Calculated properties

[MACE-MPA-0+D3(BJ) (machine-learned potential)] tetragonal AuNaCs₂Cl₆ [I4/mmm]: cell volume per atom = 30.3 Å³ per atom